{"compound": "the gas-phase dissociative electron attachment e⁻ + CoCl(CO) → Co(CO)⁻ + Cl", "method": "CCSD(T)//ωB97X-D3(BJ)", "remark": "not checked against measurements", "thermochemical threshold energy at 0 K [eV]": 3.68}
{"compound": "gas-phase EI fragmentation CrO2Cl(NH2) + e⁻ → [CrOCl(NH2)]⁺ + O + 2e⁻", "method": "B2GP-PLYP-D3(BJ)//ωB97X-D3(BJ)", "remark": "not checked against measurements; the double hybrid and the other functionals disagree", "thermochemical threshold energy at 0 K [eV]": 15.76}
{"compound": "gas-phase EI fragmentation CHF2CF2CH2F + e⁻ → [CHF2CFCH2F]⁺ + F + 2e⁻", "system": "parent molecule: 1,1,2,2,3-pentafluoropropane", "method": "CCSD(T)//ωB97X-D3(BJ)", "thermochemical threshold energy at 0 K [eV]": 13.82}
{"compound": "gas-phase dissociative electron attachment e⁻ + InF3(NCMe) → InF3⁻ + MeCN", "system": "NCMe: acetonitrile", "method": "ωB97M-V//ωB97X-D3(BJ)", "remark": "not checked against measurements", "thermochemical threshold energy at 0 K [eV]": -1.35}
{"compound": "gas-phase ion-pair formation e⁻ + SiCpMe2 → SiMe2⁺ + Cp⁻ + e⁻", "method": "r²SCAN-D4//ωB97X-D3(BJ)", "remark": "not checked against measurements", "thermochemical threshold energy at 0 K [eV]": 7.96}
{"compound": "dissociative electron attachment to gas-phase GeH(CF3) yielding H⁻ and Ge(CF3)", "method": "CCSD(T)//ωB97X-D3(BJ)", "remark": "not checked against measurements", "thermochemical threshold energy at 0 K [eV]": 2.22}
{"compound": "dissociative electron attachment to gas-phase HfHF2 yielding F⁻ and HfHF", "method": "CCSD(T)//ωB97X-D3(BJ)", "remark": "not checked against measurements", "thermochemical threshold energy at 0 K [eV]": 3.62}
{"compound": "gas-phase dissociative ionization e⁻ + pyridazine → C4H3N2⁺ (SMILES [c]1ccnnc1) + H + 2 e⁻", "method": "CCSD(T)//ωB97X-D3(BJ)", "thermochemical threshold energy at 0 K [eV]": 13.18}
{"compound": "dissociative attachment process e + ZrOCl → O + ZrCl⁻ in the gas phase", "method": "r²SCAN-D4//ωB97X-D3(BJ)", "remark": "not checked against measurements", "thermochemical threshold energy at 0 K [eV]": 6.93}
{"compound": "the gas-phase dissociative ionization e⁻ + SiH2Me → SiHMe + H⁺ + 2 e⁻", "method": "r²SCAN-D4//ωB97X-D3(BJ)", "remark": "not checked against measurements", "thermochemical threshold energy at 0 K [eV]": 16.74}
{"compound": "LiH⁻ + LiH product channel of electron attachment to [LiH]2 in the gas phase", "method": "B2GP-PLYP-D3(BJ)//ωB97X-D3(BJ)", "remark": "not checked against measurements", "thermochemical threshold energy at 0 K [eV]": 1.70}
{"compound": "the gas-phase dissociative ionization e⁻ + MoO2Cl2(SMe2) → MoO2Cl2⁺ + Me2S + 2 e⁻", "method": "ωB97M-V//ωB97X-D3(BJ)", "remark": "not checked against measurements", "thermochemical threshold energy at 0 K [eV]": 12.22}
{"compound": "gas-phase EI fragmentation TaF5(NH3) + e⁻ → [TaF4(NH3)]⁺ + F + 2e⁻", "method": "r²SCAN-D4//ωB97X-D3(BJ)", "remark": "not checked against measurements", "thermochemical threshold energy at 0 K [eV]": 12.75}
{"compound": "gas-phase dissociative ionization e⁻ + WF5(OiPr) → WF4(OiPr)⁺ + F + 2 e⁻", "method": "PBE0-D3(BJ)//ωB97X-D3(BJ)", "remark": "not checked against measurements", "thermochemical threshold energy at 0 K [eV]": 12.42}
{"compound": "the gas-phase dissociative ionization e⁻ + SiF(NH3) → SiF⁺ + NH3 + 2 e⁻", "method": "PBE0-D3(BJ)//ωB97X-D3(BJ)", "remark": "not checked against measurements", "thermochemical threshold energy at 0 K [eV]": 8.40}
{"compound": "gas-phase dissociative electron attachment e⁻ + Ta(NtBu)(NEtMe)3 → Ta(NtBu)(NEtMe)2 + NEtMe⁻", "method": "PBE0-D3(BJ)//ωB97X-D3(BJ)", "remark": "not checked against measurements", "thermochemical threshold energy at 0 K [eV]": 3.39}
{"compound": "gas-phase EI fragmentation SiH3(SH) + e⁻ → [SiH2(SH)]⁺ + H + 2e⁻", "method": "CCSD(T)//ωB97X-D3(BJ)", "remark": "not checked against measurements", "thermochemical threshold energy at 0 K [eV]": 11.11}
{"compound": "gas-phase EI fragmentation SiBrI2 + e⁻ → [SiI2]⁺ + Br + 2e⁻", "method": "ωB97M-V//ωB97X-D3(BJ)", "remark": "not checked against measurements", "thermochemical threshold energy at 0 K [eV]": 10.88}
{"compound": "the gas-phase dissociative ionization e⁻ + GeF3(NH2) → GeF2(NH2)⁺ + F + 2 e⁻", "method": "ωB97M-V//ωB97X-D3(BJ)", "remark": "not checked against measurements", "thermochemical threshold energy at 0 K [eV]": 13.80}
{"compound": "the gas-phase dissociative electron attachment e⁻ + CH2FCHF2 → CH2FCHF⁻ (as loosely held pieces) + F", "system": "parent molecule: 1,1,2-trifluoroethane", "method": "r²SCAN-D4//ωB97X-D3(BJ)", "remark": "not checked against measurements", "thermochemical threshold energy at 0 K [eV]": 2.98}
{"compound": "gas-phase dissociative electron attachment e⁻ + Mo(O)EtCl → MoEtCl + O⁻", "method": "PBE0-D3(BJ)//ωB97X-D3(BJ)", "remark": "not checked against measurements; a ground state's spin is unsure", "thermochemical threshold energy at 0 K [eV]": 4.63}
{"compound": "gas-phase dissociative electron attachment e⁻ + SnMeCl → SnCl + CH3⁻", "method": "ωB97M-V//ωB97X-D3(BJ)", "remark": "not checked against measurements", "thermochemical threshold energy at 0 K [eV]": 2.32}
{"compound": "gas-phase EI fragmentation WO2F2 + e⁻ → [WOF2]⁺ + O + 2e⁻", "method": "CCSD(T)//ωB97X-D3(BJ)", "remark": "not checked against measurements", "thermochemical threshold energy at 0 K [eV]": 16.30}
{"compound": "dissociative (e,2e) reaction of gas-phase C2H3 leading to neutral C2H2 and the H⁺ ion", "system": "parent molecule: vinyl radical", "method": "r²SCAN-D4//ωB97X-D3(BJ)", "remark": "not checked against measurements", "thermochemical threshold energy at 0 K [eV]": 15.41}
{"compound": "the gas-phase dissociative electron attachment e⁻ + (SiCl3)2O → SiCl3OSiCl2⁻ + Cl", "system": "parent molecule: hexachlorodisiloxane", "method": "B2GP-PLYP-D3(BJ)//ωB97X-D3(BJ)", "remark": "not checked against measurements", "thermochemical threshold energy at 0 K [eV]": 1.77}
{"compound": "Zn(OAc)⁺ + OAc⁻ channel in the electron-impact ion-pair dissociation of gas-phase Zn(OAc)2", "method": "r²SCAN-D4//ωB97X-D3(BJ)", "remark": "not checked against measurements", "thermochemical threshold energy at 0 K [eV]": 9.32}
{"compound": "gas-phase EI fragmentation GaOBr + e⁻ → [GaO]⁺ + Br + 2e⁻", "method": "CCSD(T)//ωB97X-D3(BJ)", "remark": "not checked against measurements", "thermochemical threshold energy at 0 K [eV]": 13.23}
{"compound": "dissociative ionization of gaseous Ti(NH2) by electron impact yielding Ti⁺ + NH2 + 2 e⁻", "method": "B2GP-PLYP-D3(BJ)//ωB97X-D3(BJ)", "remark": "not checked against measurements", "thermochemical threshold energy at 0 K [eV]": 10.05}
{"compound": "neutral loss of OH on electron ionization of gaseous SeO(OH) (products: SeO⁺ + OH + 2 e⁻)", "method": "CCSD(T)//ωB97X-D3(BJ)", "remark": "not checked against measurements", "thermochemical threshold energy at 0 K [eV]": 12.45}
{"compound": "the gas-phase dissociative ionization e⁻ + AsOBr2 → AsBr2 + O⁺ + 2 e⁻", "method": "B2GP-PLYP-D3(BJ)//ωB97X-D3(BJ)", "remark": "not checked against measurements", "thermochemical threshold energy at 0 K [eV]": 16.87}
{"compound": "dissociative attachment process e + TaO2F → O + TaOF⁻ in the gas phase", "method": "PBE0-D3(BJ)//ωB97X-D3(BJ)", "remark": "not checked against measurements", "thermochemical threshold energy at 0 K [eV]": 5.09}
{"compound": "dissociative electron attachment to gas-phase BeCl2 yielding Cl⁻ and BeCl", "method": "PBE0-D3(BJ)//ωB97X-D3(BJ)", "remark": "not checked against measurements", "thermochemical threshold energy at 0 K [eV]": 1.91}